{"compound": "fluorinated ZnO(10-10) (wurtzite) with F at 11.9 per nm²", "system": "surface Zn atom (bonded to 2 O and 3 F; 2.5 Å below the adsorbate-free surface's top heavy atom) beside reacted InMe3 (split into C2H6In (on F and O) and CH3 (on Zn)), coverage 0.75 per nm²", "method": "HSE06 ΔSCF on r2SCAN+rVV10 geometries", "remark": "its lab check passed, but had no case like this; the surface is metastable, as it has a lower form; other products may be lower", "core-level Zn 2p3/2 binding-energy shift (relative to the substrate's own line) [eV]": 0.56}